Calculated properties

[r2SCAN+U] monoclinic Mn6MgO12 (#9): shortest Mn–O bond length = 1.82 Å, shortest Mg–O bond length = 1.96 Å
[r2SCAN+rVV10] CsAlSbH (R3m): shortest Al–H bond length = 1.65 Å, shortest Al–Sb bond length = 2.70 Å, shortest Cs–H bond length = 2.93 Å
[r2SCAN] orthorhombic ZnIrNiCa2 (#44): shortest Ni–Ir bond length = 2.46 Å, shortest Ni–Zn bond length = 2.52 Å, shortest Ca–Ir bond length = 2.97 Å
[r2SCAN+rVV10] C10H16N6NiO6 (P21/c): shortest Ni–N bond length = 2.01 Å
[r2SCAN] orthorhombic Cu3PtNi (#62): shortest Ni–Cu bond length = 2.49 Å, shortest Pt–Cu bond length = 2.55 Å
[r2SCAN+U+rVV10] triclinic TiHg2CsI8 (#2): shortest Ti–I bond length = 2.72 Å, shortest Hg–I bond length = 2.74 Å, shortest Cs–I bond length = 3.77 Å
[r2SCAN+rVV10] Cs3Pb2CdCl9 (P-3m1): shortest Cd–Cl bond length = 2.60 Å, shortest Pb–Cl bond length = 2.80 Å, shortest Cs–Cl bond length = 3.85 Å
[r2SCAN] rhombohedral ZnMg3Ba2 (#166): Mg–Mg nearest-neighbor distance = 3.21 Å, shortest Mg–Zn bond length = 3.25 Å, shortest Ba–Zn bond length = 3.76 Å